r2SCAN predicts that Pd₃Cu₅Au₃ (Cm) has a states at Fermi level with spin-orbit coupling of 0.29 per eV per atom. r2SCAN predicts that Ba4Pd3Ag (Pmm2) has a colour CIELAB (L*) of 71, a colour CIELAB (a*) of 1, a colour CIELAB (b*) of 0.00 and a colour CIELAB (C*) of 1. r2SCAN gives Na₄CaSi₂Se₆ (C2) a distance to the next valence band of 0.17 eV. r2SCAN predicts that Zr3Ir2Zn (Pmma) has a plasma frequency of 2.95 eV, a rms Fermi velocity of 4.00 ×10⁵ m/s, a resistivity times mean free path of 24.5 ×10⁻¹⁶ Ω m², a lowest plasma frequency of 2.45 eV, a highest plasma frequency of 3.53 eV and a resistivity times mean free path along best axis of 18.6 ×10⁻¹⁶ Ω m². r2SCAN+rVV10 predicts that C₁₂H₃₈B₄N₂O₆ (P1̄) has an elastic constant (C24) of -1.7 GPa, an elastic constant (C25) of 0.1 GPa, an elastic constant (C26) of -2.0 GPa, an elastic constant (C34) of -1.0 GPa, an elastic constant (C35) of 0.2 GPa and an elastic constant (C36) of 0.7 GPa. r2SCAN+rVV10 predicts that As₂SeS₂ (R3̄m) has a nearest neighbours (As–S) of 2.50 Å and a nearest neighbours (As–Se) of 2.78 Å. r2SCAN gives Mg₃Rh₂Cu₃ (Pmmm) an interband ε2 (0.5 eV) of 58, an interband ε2 (0.75 eV) of 47, an interband ε2 (1 eV) of 33, an interband ε2 (1.25 eV) of 27, an interband ε2 (1.5 eV) of 24 and an interband ε2 (2 eV) of 16. r2SCAN predicts that LaYMgZn (P4mm) has a unscreened plasma energy of free electrons of 2.77 eV, a least unscreened plasma energy over polarisations of 2.55 eV, a lowest plasmon of 11.32 eV, a plasmonic quality −ε1/ε2 at 633 nm of 0.34, a sunlight absorbed by an opaque piece of 39 % and a daylight through a 10 nm film of 27 %. r2SCAN gives Ti₂Ta₂In (I4/mmm) an interband ε2 (0.5 eV) of 35, an interband ε2 (0.75 eV) of 23, an interband ε2 (1 eV) of 31, an interband ε2 (1.25 eV) of 30, an interband ε2 (1.5 eV) of 35 and an interband ε2 (2 eV) of 21. r2SCAN predicts that Hf4AlC2N (P63/mmc) has a permittivity at 633 nm (ε1) of 7.6 and a permittivity at 633 nm (ε2) of 19. r2SCAN+rVV10 predicts that SrLa₂Se₃ (P3̄m1) has a resistivity times mean free path along worst axis of 96.1 ×10⁻¹⁶ Ω m². r2SCAN gives Na₂Al₂Se₃ (C2/m) an electron mass (at 7° from [101]) of 0.37 m_e, an electron mass (at 21° from [10−1]) of 0.51 m_e and an electron mass (along b) of 0.60 m_e. r2SCAN+U gives AlVO₃ (P1̄) an elastic constant (C24) of -3.1 GPa, an elastic constant (C25) of 16.3 GPa, an elastic constant (C26) of -7.7 GPa, an elastic constant (C34) of -2.9 GPa, an elastic constant (C35) of -2.6 GPa and an elastic constant (C36) of -2.4 GPa. r2SCAN gives LaMg₃Zn₃ (P6₃/m) an interband ε2 (3 eV) of 7.6 and an interband ε2 (5 eV) of 4.1. r2SCAN+U predicts that BiCoFeO₅ (Pbam) has a field gradient Vzz (Bi) of -12.4 ×10²¹ V/m², a field gradient's asymmetry (Bi) of 0.17, a quadrupole coupling size (Bi) of 126 MHz, a highest NQR line (Bi) of 21.0 MHz, a field gradient Vzz (Co) of -0.69 ×10²¹ V/m² and a field gradient's asymmetry (Co) of 0.39. r2SCAN predicts that Ra₂CrH₆ (Fm3̄m) has a volume of 15.8 Å³ per atom. r2SCAN gives Li₄Yb₃Ge₂N₆ (C2/m) a states at the Fermi level per eV per atom of its element (Yb 5d) of 0.011, a states at the Fermi level per eV per atom of its element (Yb 4f) of 0.46, a states at the Fermi level per eV per atom of its element (Ge 4s) of 0.001, a states at the Fermi level per eV per atom of its element (Ge 4p) of 0.001 and a states at the Fermi level per eV per atom of its element (N 2p) of 0.005. r2SCAN gives YAuGe (P6₃mc) a mean Bader basin volume (Y) of 15.3 Å³, a mean Bader basin volume (Au) of 26.1 Å³ and a mean Bader basin volume (Ge) of 21.3 Å³. r2SCAN gives Pt2AgB (Cmcm) a mean Bader basin volume (Pt) of 17.0 Å³, a mean Bader basin volume (Ag) of 15.6 Å³ and a mean Bader basin volume (B) of 5.9 Å³. r2SCAN+U predicts that CrP₂O₇ (C2) has a log moment slope with log volume of 1.07 and a hydrostatic bulk modulus of 128 GPa. r2SCAN predicts that TlCu₆O₈I (Fm3̄m) has an absorption of a small sphere in water (400 to 700 nm) of 20 μm²/μm³ and an absorption of a small sphere in water (700 to 1350 nm) of 6.1 μm²/μm³. HSE06 predicts that C₁₆H₁₂O₅Zn (P2/c) has a calculated band gap of 2.66 eV. r2SCAN gives WRh₆Zn₅ (Cmmm) a resistivity times mean free path along worst axis of 21.2 ×10⁻¹⁶ Ω m². r2SCAN predicts that Ta₃Mo₂Rh (Cmmm) has an elastic constant (C11) of 371 GPa, an elastic constant (C12) of 203 GPa, an elastic constant (C13) of 165 GPa, an elastic constant (C22) of 381 GPa, an elastic constant (C23) of 158 GPa and an elastic constant (C33) of 420 GPa. r2SCAN gives In₆SnBi (P4/mmm) an energy of formation of 0.06 eV per atom. r2SCAN+rVV10 predicts that Ag₂CdSnSe₂S₂ (Fmm2) has an electrons per atom (filled shells, Sn 5p) of 2.0, an electrons per atom (filled shells, Se 4p) of 4.8, a band centre from the valence band top (filled shells, Se 4p) of -2.83 eV, an electrons per atom (filled shells, S 3p) of 4.9 and a band centre from the valence band top (filled shells, S 3p) of -3.29 eV. r2SCAN gives ScPtZn₂ (Fm3̄m) a unscreened plasma energy of free electrons of 5.36 eV, a lowest plasmon of 15.02 eV, a sunlight absorbed by an opaque piece of 46 %, a daylight through a 10 nm film of 27 % and a mean interband ε2 from 800 to 2500 nm of 10. r2SCAN+U+rVV10 predicts that RbCrCl₃ (C2/c) has an elastic constant (C44) of 2.7 GPa, an elastic constant (C55) of 7.1 GPa, an elastic constant (C66) of 11.2 GPa, an elastic constant (C15) of -1.2 GPa, an elastic constant (C25) of 1.2 GPa and an elastic constant (C35) of 6.9 GPa. r2SCAN+rVV10 predicts that BaGa₂As (Cm) has a permittivity at 633 nm (ε1) of 13 and a permittivity at 633 nm (ε2) of 18. r2SCAN gives Pd6AuZn (C2/m) an elastic constant (C11) of 234 GPa, an elastic constant (C12) of 155 GPa, an elastic constant (C13) of 128 GPa, an elastic constant (C22) of 209 GPa, an elastic constant (C23) of 161 GPa and an elastic constant (C33) of 235 GPa. r2SCAN predicts that LaRuAl4Ge2 (P4/mmm) has a states at the Fermi level per eV per atom of its element (La 5d) of 0.25, a states at the Fermi level per eV per atom of its element (La 4f) of 0.13, a states at the Fermi level per eV per atom of its element (Ru 4d) of 0.29, a states at the Fermi level per eV per atom of its element (Al 3p) of 0.22, a states at the Fermi level per eV per atom of its element (Ge 4s) of 0.026 and a states at the Fermi level per eV per atom of its element (Ge 4p) of 0.14. HSE06 gives Tm2CBrCl (P3m1) (remark: 4f levels left out) a calculated band gap of 1.61 eV.